DFT results

compound; symmetry; system; method; remark; effective mass of electrons [m_e]; experiment
Pb2TiHfO6; P4/mmm; at p = 4 GPa; DFT-r2SCAN; doubtful; 0.78; -
RbK5Cl6; C2/m; under biaxial strain of +1.5% in the (100) plane; PBE+D3; -; 0.46; -
CdMgSSe; Pmm2; -; revPBE; -; 0.18; -
PbB2SiO6; R-3; -; DFT-PBEsol; -; 1.25; -
Ta3N5; Imm2; under biaxial strain of +3% in the (001) plane; DFT-PBEsol; -; 0.41; -
SrCaZr2O6; Imm2; -; LAK; -; 0.75; -
AlB3N4; Pmm2; at p = 1.5 GPa; GLLB-SC; -; 0.81; -
In3Ga2P5; I-4m2; +2.4% uniaxial strain along [100]; LAK; -; 0.11; -
Ga2Al2AsP3; Fmm2; uniaxial [010] strain of +1%; PBE+D4; doubtful: the k-points may have missed a band edge, or a crossing of bands; 0.29; -
Al2BN3; P63mc; -; DFT-PBEsol; -; 0.50; -
LiAuCl2; P4/mmm; -; optB88-vdW; -; 0.28; -
4H-SiC; -; -; DFT-r2SCAN; -; 0.35; electron mass 0.36 m_e (4H, conductivity)
InAlO3; R32; -; DFT-PBE; -; 0.25; -
SrAgPO4; Cmcm; -; DFT-PBEsol; -; 0.42; -
Cd3SiO5; P4/nmm; under biaxial strain of +0.5% in the (001) plane; DFT-PBEsol; -; 0.24; -
Al3B4N7; Cm; at p = 4 GPa; rVV10; -; 0.58; -
InScZnO4; R3m; under biaxial strain of +0.8% in the (11-20) plane; DFT-PBEsol; -; 0.26; -
MoW3S6Se2; Cm; -; GFN1-xTB (tight binding); doubtful; 0.95; -
AlPN2; -; ultrathin sheet; DFT (LDA); -; 0.31; -
ZnSiN2; P3m1; -; DFT (LDA); doubtful; 0.53; -
InGa2N3; R3; under biaxial strain of -2.4% in the (0001) plane; DFT-PBE; -; 0.09; -
TiSn3S3Se5; P3m1; under biaxial strain of +1% in the (0001) plane; DFT-r2SCAN; doubtful; 0.84; -
Sr2HfTiO6; Pmm2; -; DFT-PBEsol; -; 1.48; -
GeSiO4; Imm2; -; DFT-PBE; -; 0.59; -
KScZr2O6; Amm2; -; DFT-r2SCAN; -; 1.64; -
AlGa3B4N4P4; P-6m2; -; PBE+D3; doubtful: the gap is so narrow that the bands may be inverted; 0.11; -
B2NP; C2/m; -; rVV10; -; 0.28; -
zincblende BP; -; -; DFT-r2SCAN; -; 0.30; electron mass 0.67 m_e (zincblende, 300 K)
CsLiCdF4; P4/mmm; keeping the CsLiCoF4 lattice; DFT-PBE; -; 0.56; -
WMo3S4Se4; P3m1; under biaxial strain of -1% in the (0001) plane; PBE+D3(BJ); -; 0.55; -
Pb3SnTe4; P4/mmm; +2.4% biaxial strain parallel to (001), zero out-of-plane strain; AM05; -; 0.13; -
GeSi2O6; C2; -; DFT-PBE; -; 0.63; -